Simulation summary

| crystal | space group | case | method | remark | result |
|---|---|---|---|---|---|
| monoclinic Cu2GeS3 | Cc, #9 | (010) slab, film 16.7 angstroms in thickness | GGA-PBEsol | - | ionization potential 5.1 eV |
| VNiP | F-43m, #216 | (110) slab, film 7.6 angstroms in thickness | GGA-PBEsol | - | magnetization M 0.4 Bohr magnetons per atom |
| CsLiBr2 | P4/nmm | - | PET-OMat-S (machine-learned potential) | - | Hill-averaged shear modulus GH 5.20 GPa; Young's modulus E in the Hill approximation 13.87 GPa; second-order elastic constant C11 21.57 GPa; second-order elastic constant C12 19.86 GPa; second-order elastic constant C13 4.39 GPa; second-order elastic constant C33 25.75 GPa |
| TaMoS4 | Pmmn, #59 | Se_S (next to 1 Mo and 2 Ta), 1/16 substitution | PET-OMAD-S (machine-learned potential) | doubtful: it includes the strain energy of another functional's geometry | energy of substitution 0.5 eV |
| Al3GaN4 | P63mc | - | MACE-MPA-0 (machine-learned potential) | - | V/N 11 Å³/atom |
| InGaAlN3 | P3m1, #156 | - | GGA-PBEsol | - | a 3.266 Å; lattice constant c 16.09 Å |
| Si3GeSn2 | Imm2, #44 | (100) slab, d_slab = 8.2 Å, hydrogen termination | GGA-PBEsol | - | calculated energy gap 0.6 eV |
| TaAsP | C2/m, #12 | P_As⁰, 36-site supercell | r²SCAN | - | largest displacement magnitude among host-lattice atoms 0.048 Å |
| alpha′-FeCo | - | Al_Fe, 1/16 substitution | GGA-PBEsol | - | total spin magnetic moment of the cell 67.57 μB; largest single-site spin moment (m_max) 2.722 μB |
| Sc2InN3 | Immm | neutral Sc-on-In antisite, under +2.4% of biaxial strain in the (001) plane ({110} on the underlying cubic axes), 30-atom cell, from the pure elements | MACE-MPA-0 (machine-learned potential) | - | defect formation energy -4.6 eV |
| ordered Sn0.25Ge0.75 | P-3m1, #164 | Sb_Ge (site 2 of 3), 1/24 substitution | r²SCAN | doubtful | energy of substitution 0.5 eV |
| TiVP2Te6 | C2 | - | rVV10 | - | ΔEf -0.1 eV atom⁻¹ |